DFT results

crystal & case & method & remark & a$_{iso}$(¹⁷O) [MHz] & anisotropic ¹⁷O hyperfine coupling constant b (A∥ = a + 2b) [MHz] & ¹⁷O quadrupolar coupling constant C$_{Q}$ [MHz] & EFG asymmetry (V$_{xx}$ − V$_{yy}$)/V$_{zz}$ & net unpaired spin inside the atomic Voronoi polyhedron [electrons] & atomic s spin population ρ$_{s}$ (PAW sphere) [electrons] \\
\hline
monoclinic hafnium dioxide & ($\mathrm{Al_{Hf}}$–$\mathrm{Al_{Hf}}$) defect complex, charge -1, spin 1/2, about C1 symmetry, nucleus: O with 1 Al at 1.92 Å and 1 Hf at 2.18 Å, with the most spin & HSE06 & this charge is never the stable one & -59.7 & -115 & -12.8 & 0.49 & 0.752 & 0.013 \\